Simulation summary

| Formula | System | Functional | Remark | Zero-point correction to the forward barrier (with hydrogen) [eV] | Zero-point correction to the forward barrier (with deuterium) [eV] | Zero-point correction to the reverse barrier (with hydrogen) [eV] | Zero-point correction to the reverse barrier (with deuterium) [eV] | Zero-point correction to the reaction energy (with hydrogen) [eV] | Zero-point correction to the reaction energy (with deuterium) [eV] |
|---|---|---|---|---|---|---|---|---|---|
| nitrogen dangling bond backed by two silicon atoms in the vicinity of the interface between a nitrided SiO2 film and (001)-oriented silicon | 1.9 Å into the amorphous SiO2 from interface 2, total charge +1, reaction: N-H + H in a bond of the channel → bare N + H2 | r²SCAN | one path at one site in one model; the H2 is bound to the site; an end point may not be fully relaxed; more than one step, with one saddle converged; the path dips below its start; the reactants have a lower arrangement; only H's modes are counted; not checked against measurements | -0.090 | -0.064 | -0.048 | -0.034 | -0.042 | -0.030 |